First-principles data

formula, space group, case, theory, remark, result
"InGaZnO4 (amorphous, 6.9 surface OH per nm²)", -, "Ru atom (in a molecule with no bond to the surface; bonded to 10 C) of intact adsorbed Ru(EtCp)2, surface coverage 0.86 nm⁻²", r²SCAN ΔSCF on r²SCAN+rVV10 geometries, "its lab check passed, but had no case like this; one small patch, and a learned potential made the glass; the surface is metastable, as it has a lower form; its calibration, in a metal, may not carry over; less sure for a transition metal in a compound", Ru 3d5/2 XPS binding energy referred to the vacuum level of the surface before adsorption and calibrated to a single measured peak 285.18 eV
tetragonal (P42/nmc) ZrO2 with Sn on 37.5% of the cation sites, -, "stress-free, one quasi-random Zr20Sn12O64 cell", r2SCAN meta-GGA, not checked against measurements, average ion-clamped dielectric constant ε∞ 4.75
β-Si3N4(0001) bearing 6.0 NH2 groups and 6.0 NH groups per nm², -, "reaction N-AlMe2* + NH3 + NH3 → N-AlMe(NH2)* + CH4 + NH3 (co-reactant's ligand exchange; following N-H* + AlMe3 → N-AlMe2* + CH4; the grafted Al is bonded to one N and two NH2 of the surface), A = 1.50 nm² per surface cell", rev-vdW-DF2//r²SCAN+rVV10, r2SCAN+rVV10 missed its lab check on barriers, activation energy from the adsorbed state 1.38 eV; energy of the transition state above the separated reactants 0.67 eV
"Zn and Si co-doped wurtzite AlN (4.17% and 4.17% of cation sites, respectively)", -, "fully relaxed Al44Zn2Si2N48 supercell, one special quasi-random structure", HSE06 hybrid DFT, this method missed its lab check, computed band-gap energy (counting any defect levels) 5.18 eV
substitutional fluorine impurity (F_O) in amorphous In-Ga-Zn-O of composition In:Ga:Zn = 1:3:6, -, "charge -1, as a fluoride ion, with two electrons trapped near it, with F bonded to Ga at 1.99 Å, Zn at 2.00 Å", r2SCAN meta-GGA, "a learned potential made the glass; the ion has left its site, so it's more like an interstitial near a neutral vacancy", highest harmonic vibrational frequency of the defect atoms (host fixed) 362 cm^-1; Bader charge on that F atom -0.79 e
wurtzite aluminum nitride, -, "Ge_N, charge +1, spin 1, about Cs symmetry, nucleus: N with 4 Al at 1.87 to 1.91 Å, 3.14 Å from the atom with the most spin, mean of 2 alike", PBEsol on HSE06 geometries, -, a_iso(¹⁴N) 5.37 MHz; axial part b of the ¹⁴N hyperfine interaction (A∥ = a_iso + 2b) 2.12 MHz; ¹⁴N quadrupole coupling constant e²qQ/h 0.26 MHz; spin-up minus spin-down electron count in the atom's Voronoi cell 0.082 electrons
AlN(0001) with co-adsorbed H on surrounding sites, -, "reaction Cl* → Cl(g) (desorption of a radical) at a surface Al atom, 75% H coverage of the top-layer atoms, H bonded to a neighbouring Al, lateral cell area 1.00 nm²", r²SCAN+rVV10, -, length of the Al-Cl bond before it breaks 2.11 Å
pristine ruthenium (0001) substrate, -, "Cl atom (bonded to 3 Ru of the surface; one of 2 alike) of reacted WCl5 (split into Cl3W (on Ru) and 2 × Cl (on Ru)), surface coverage 0.99 nm⁻²", r²SCAN+rVV10, other products may be lower, shortest Cl–Ru_surf bond distance 2.43 Å; d_max(Cl–Ru) to the surface 2.49 Å; height above the topmost non-hydrogen atom of the adsorbate-free surface 1.9 Å
MgO, Fm-3m, "interstitial H, in its lowest form at each charge", DD-r²SCAN, not checked against measurements, "relaxation volume in charge state +1 with the Fermi level at the valence band maximum 4.5 Å^3; relaxation volume ΔV_rel of the +1 charge state, Fermi energy at the conduction band edge 14.8 Å^3; ∂E^f/∂ε_biax, (001) plane, tensile ε > 0, q = +1, EF = VBM -71 meV/%; rate of change of the formation energy with uniaxial-stress tensile strain along [110], q = +1, Fermi energy at the valence band edge, lowest value over orientations -53 meV/%; max ∂E_form/∂ε for [110] uniaxial stress, tension positive, maximum taken over orientations, charge state q = +1, εF = VBM -14 meV/%"
gas-phase reaction GaMe(OMe)2 → GaMe(OMe) + OMe, -, -, a collision-limit estimate on PBE0-D3(BJ), not checked against measurements, log10 of an upper bound on the high-pressure rate constant in s⁻¹ at 200 °C -20.2; log10 of an upper bound on the high-pressure rate constant in s⁻¹ at 300 °C -13.3; log10 of an upper bound on the high-pressure rate constant in s⁻¹ at 400 °C -8.5
"amorphous multicomponent oxide with In, Ga and Zn cations in a mole ratio of 1:3:2", -, "O atom (bonded to 1 Ga and 2 Zn; 3.58 Å from the defect) at interstitial H (charge -1; as a hydroxyl; nearest metals Ga at 2.5 Å, Zn at 2.5 Å, Ga at 2.6 Å, In at 3.0 Å and Zn at 3.4 Å)", r2SCAN meta-GGA, "such values missed their lab check; a learned potential made the glass; metals trap two of the electrons, and in HSE06 such forms are almost never as stable as charge +1", ¹⁷O quadrupole coupling C_Q (eQV_zz/h) 5.24 MHz; asymmetry parameter of the nuclear quadrupole interaction 0.82
SiO2/Si(001), -, "Si dangling bond (backed by three Si, a model of the Pb1 centre) near the interface, 0.6 Å into the Si from interface 2, total charge 0, reaction: Si-H + H2O → Si-OH + H2", RPBE + transition-state theory with a kT/h prefactor, one path at one site in one model; the products have a lower arrangement; not checked against measurements, "log10 of the reverse-reaction rate per second with zero-point vibrational energy correction, 125 °C -5.1; log10 of the reverse-reaction rate per second with zero-point vibrational energy correction, 400 °C 2.5"
monoclinic ZrO2, P21/c, "Cd on Zr's site, in its lowest form at each charge", HSE06 hybrid DFT, not checked against measurements, transition level (-2/0) above Ev 1.38 eV; rate of change with pressure of ET − EV for the (0/-2) level 1 meV/GPa; pressure derivative of the (0/-2) level depth below the conduction-band minimum -5 meV/GPa
unsupported 8-cation-layer (011) slab cleaved from ferroelectric o-HfO2 (Pca21), -, "polar axis along c, 3 H2O adsorbed on each surface per 37 Å² cell", r²SCAN on r²SCAN+rVV10 geometries, not checked against measurements; includes the effect of the field from its faces' net charge, "slab energy in excess of the bulk crystal and free H2O at 0 K, divided by the total area of both surfaces 0.008 J/m2; excess energy over the bulk monoclinic (P21/c) polymorph and free H2O molecules at 0 K 64.0 meV per cation"
the reaction CH3CCH* → CH3CC* + H* on Al-terminated θ-CuAl2(001), -, -, harmonic transition-state theory on optB88-vdW//rev-vdW-DF2, the same calculation in rev-vdW-DF2 missed its lab check on barriers, lg(k_fwd/s⁻¹) at 200 °C -1.3; lg(k_fwd/s⁻¹) at 300 °C 1.3; lg(k_fwd/s⁻¹) at 400 °C 3.2; log₁₀ of the surface reaction probability per collision from the gas phase at 300 °C 0.0
gaseous MoMeF4, -, name: tetrafluoro(methyl)molybdenum, binary-encounter-Bethe (BEB) theory on Hartree-Fock orbitals with an ωB97M-V threshold, not checked against measurements; Hartree-Fock's electronic state may differ from DFT's, total electron ionization (EI) cross-section maximum 9.77 Å²; incident electron energy at maximum ionization cross section 111 eV
gas-phase dissociation Mo(CO)4(PMe3) → Mo(CO)3(PMe3) + CO, -, -, B2GP-PLYP-D3(BJ)//ωB97X-D3(BJ), not checked against measurements, dissociation energy at 0 K 1.75 eV
interstitial F in amorphous In-Ga-Zn oxide (In:Ga:Zn = 1:2:1), -, "at a site where it rests at charge -1 as a fluoride ion, with F bonded to Ga at 2.16 Å, Zn at 2.17 Å, In at 2.31 Å, Fermi level at the conduction band minimum, against ½F2", HSE06 (relaxed in HSE06), a learned potential made the glass; not checked against measurements; one site in one model; includes a lasting rearrangement of the glass, "defect formation energy, q = -1 -2.97 eV"
molybdenum phosphide (MoP), P-6m2, Cu_Mo, optB86b-vdW on r²SCAN geometries, not checked against measurements, heat of solution of copper (references: bulk Cu and bulk Mo) 2.36 eV
NiSi2, Fm-3m, off-center O on Ni's site, PBEsol + defect scattering theory, not checked against measurements; the real crystal may never be dilute in its defects, dilute-limit defect resistivity per at.% 30.4 μΩ cm per at.%
reaction Rh(acac)(CO)* → Rh(acac)* + CO* on Al/Rh-terminated RhAl(110), -, acac: acetylacetonate, r²SCAN+rVV10//rev-vdW-DF2, this method puts whole depositions too far uphill, "reaction energy E_rxn, non-interacting separate adsorbates 0.21 eV"
diamond cubic silicon, -, "Mn_Si, charge state 0, 3 unpaired spins, defect concentration 1e20 cm⁻³", HSE06 (partly with r²SCAN force constants) + T-matrix and Boltzmann transport, "the same calculation in r2SCAN missed its lab check; leaves out scattering by the defect's spin or reorientation; rough, as its electronic state depends on the k-points", average phonon-defect scattering rate at 1 THz 5.0 ns⁻¹; average phonon-defect scattering rate at 1.5 THz 94 ns⁻¹; average phonon-defect scattering rate at 2 THz 630 ns⁻¹; average phonon-defect scattering rate at 3 THz 310 ns⁻¹; average phonon-defect scattering rate at 4 THz 160 ns⁻¹; average phonon-defect scattering rate at 6 THz 140 ns⁻¹
gas-phase reaction HfCp2Cl2 + Si(O)(OSiH3)2 → Hf(OSiCl(OSiH3)2)Cp2Cl, -, "second reactant: a molecular model of a silanone, which is an Si=O; surface modeled: silica", ωB97M-V//ωB97X-D3(BJ), not checked against measurements, ΔH_rxn at 298 K -292.3 kJ/mol; ΔGr at 1 bar and 100 °C -217.6 kJ/mol; ΔGr at 1 bar and 200 °C -196.9 kJ/mol; ΔGr at 1 bar and 300 °C -176.4 kJ/mol; ΔGr at 1 bar and 400 °C -156.0 kJ/mol
one Kr atom on free-standing monolayer h-BN with a four-atom hole (one N and its three neighbours) whose 6 rim atoms are replaced by O, -, -, rev-vdW-DF2 on r²SCAN+rVV10 geometries, "r2SCAN+rVV10 missed its lab check on the few such cases measured; partly strain, at r2SCAN+rVV10's lattice constant", ΔETS for permeation (vs. free gas) 2.02 eV; ΔE‡ for passage through the sheet from the physisorption well 2.15 eV
gas-phase DEA channel HfCl3(NCO) + e⁻ → HfCl3 + NCO⁻, -, -, PBE0-D3(BJ)//ωB97X-D3(BJ), not checked against measurements, thermochemical reaction threshold ΔE(0 K) 1.99 eV
gas-phase dissociative ionization e⁻ + MoOCl(OtBu) → MoOCl + OtBu⁺ (rearranged) + 2 e⁻, -, -, B2GP-PLYP-D3(BJ)//ωB97X-D3(BJ), not checked against measurements, thermochemical reaction threshold ΔE(0 K) 10.24 eV
wurtzite zinc oxide, -, "V_O, charge +1, spin 1/2, about C3v symmetry, nucleus: O with 4 Zn at 1.92 to 2.01 Å, 3.25 Å from the atom with the most spin, mean of 9 alike", HSE06 hybrid DFT, this charge is never the stable one, Np↑ − Np↓ in the atom's PAW sphere 0.018 electrons
reaction AlH(N(CH3)2)* → Al(N(CH3)2)* + H* on Al-terminated Al3Ti(110), -, -, rev-vdW-DF2, this method missed its lab check, "forward barrier Ea,fwd, referenced to the adsorbed reactant 0.74 eV"
"amorphous multicomponent oxide with In, Ga and Zn cations in a mole ratio of 2:2:1", -, "O atom (neighbours Ga at 1.84 Å (which has 4 O), Zn at 1.94 Å (4 O), Ga at 1.97 Å (5 O)), non-defective cell, melt-quench realization 2", r2SCAN meta-GGA, not checked against measurements; a learned potential made the glass, initial-state O 1s core-level binding energy shift relative to the O average in the defect-free film -0.30 eV
"Mg-doped, O-deficient tetragonal ZrO2 (P42/nmc) with Mg on 3.12% of cation sites and compensating vacancies on 1.56% of O sites", -, "Zr31MgO63 SQS supercell, one configuration, matched to the polar phase's (111) plane at 0% biaxial strain, own lowest-energy orientation", DFT-LDA, not checked against measurements, average ion-clamped dielectric constant ε∞ 5.50
gaseous SeO2Cl, -, name: chlorodioxoselenium, CCSD(T)//ωB97X-D3(BJ), not checked against measurements, vertical ionization potential 11.36 eV; adiabatic ionization energy (rearranged cation) 9.62 eV; vertical electron affinity 3.98 eV; E(neutral) − E(anion) at the anion's equilibrium geometry 4.83 eV
the transition state of the gas-phase abstraction Ru(C2H5)Cp(CO)2 + NH2 → Ru(C2H4)Cp(CO)2 + NH3, -, doublet path, ωB97X-D3(BJ), -, imag. freq. (abs. value) 1622 cm^-1; overall charge on the first reactant's atoms by Hirshfeld (stockholder) partitioning 0.09 e; net spin population (α − β) on the first reactant moiety 0.44